DFT results

[PET-OMat-S (machine-learned potential)] cubic Ba3PCl3 (#221): lowest zone-centre optic mode frequency (negative when imaginary) = 47.48 1/cm, orientation-averaged phonon thermal conductivity at 300 K = 2.185 W m-1 K-1, mean κ_lat of the monoisotopic crystal at T = 300 K = 2.192 W m-1 K-1
[DFT-PBEsol] cubic Y3InN (#221): lowest zone-centre optic mode frequency (negative when imaginary) = 114.0 1/cm
[DFT-HSE06] Zn2HgAsI3 (Pm), +2.4% biaxial strain in the (010) plane: lowest zone-centre optic mode frequency (negative when imaginary) = 24.94 1/cm
[DFT-HSE06] tetragonal K5AuO2S (#123): lowest zone-centre optic mode frequency (negative when imaginary) = 51.47 1/cm